rhombohedral AgSnSe₂ (R3̄m), Pb incorporated on the Sn sublattice, dopant: Pb, 25%; PBE; electronic density of states near the Fermi level (within about 0.4 eV) 0.329 states/eV per atom